a-HfO2 with a crystalline Ta metal gate, with 4.5 interfacial O atoms per nm² was studied in r²SCAN (remark: a learned potential made the glass; this method failed its lab check), where its effective work function of the metal on the dielectric equals 3.696 eV.
Within r²SCAN, a-Al2O3 with a crystalline Al3Tc metal gate, with 7 interfacial O atoms per nm² (remark: a learned potential made the glass; this method failed its lab check) is found to have an effective work function of the metal on the dielectric of 3.931 eV.
a-Al2O3 with a crystalline TaAlN2 metal gate, with 7 interfacial O atoms per nm² was studied in r²SCAN (remark: a learned potential made the glass; this method failed its lab check), where its effective work function of the metal on the dielectric equals 4.405 eV.
a-HfSiO4 with a crystalline Zn3Ir metal gate was studied in r²SCAN (remark: a learned potential made the glass; this method failed its lab check), where its effective work function of the metal on the dielectric equals 4.510 eV.
a-HfSiO4 with a crystalline Ta3ScN4 metal gate, with 4.5 interfacial O atoms per nm² was studied in r²SCAN (remark: a learned potential made the glass; this method failed its lab check), where its effective work function of the metal on the dielectric equals 4.928 eV.
a-ZrO2 with a crystalline Pd metal gate, with 2 interfacial O atoms per nm² was studied in r²SCAN (remark: a learned potential made the glass; this method failed its lab check), where its effective work function of the metal on the dielectric equals 5.496 eV.
Within r²SCAN, largely disordered Ca3Mo on amorphous HfSiO4 with 7 O/nm² between them (remark: a learned potential made the glass; this method failed its lab check) is found to have an effective work function of the metal on the dielectric of 3.470 eV.
Within r²SCAN, a-HfO2 with a crystalline TaTi metal gate (remark: a learned potential made the glass; this method failed its lab check) is found to have an effective work function of the metal on the dielectric of 3.648 eV.
Within r²SCAN, crystalline Ir3Tc on amorphous ZrO2 (remark: a learned potential made the glass; this method failed its lab check) is found to have an effective work function of the metal on the dielectric of 4.819 eV.
a-ZrO2 with a crystalline HfWC2 metal gate, with 2 interfacial O atoms per nm² was studied in r²SCAN (remark: a learned potential made the glass; this method failed its lab check), where its effective work function of the metal on the dielectric equals 4.427 eV.
a-Al2O3 with a crystalline HfVN2 metal gate, with 7 interfacial O atoms per nm² was studied in r²SCAN (remark: a learned potential made the glass; this method failed its lab check), where its effective work function of the metal on the dielectric equals 5.319 eV.
Within r²SCAN, NbW on amorphous SiO2 (remark: a learned potential made the glass) is found to have an effective work function of the metal on the dielectric of 3.802 eV and a Φ_m of the separated electrode of 3.716 eV.